First-principles data

crystal, system, functional, remark, gallium-69 contact hyperfine constant [MHz], ⁶⁹Ga anisotropic hyperfine parameter b (A∥ = a + 2b) [MHz]
wurtzite GaN, "Rh-on-Ga substitution, charge -1, spin 3/2, about C3v symmetry, nucleus: Ga with 4 N at 1.93 to 1.95 Å, 6.38 Å from the atom with the most spin, mean of 6 alike", HSE, the isotropic part lacks core polarization, 2.06, 0.15
β-Ga2O3, "N-on-O substitution complexed with a S-on-O substitution, charge 0, spin 1/2, on the O site with 3 Ga at a mean 1.91 Å and the O site with 3 Ga at a mean 1.87 Å, about C1 symmetry, nucleus: Ga with 2 O at 1.82 to 1.84 Å, 1 N at 1.86 Å and 1 S at 2.19 Å, 1.86 Å from the atom with the most spin", HSE, this charge is never the stable one; the isotropic part lacks core polarization, -132, 2.68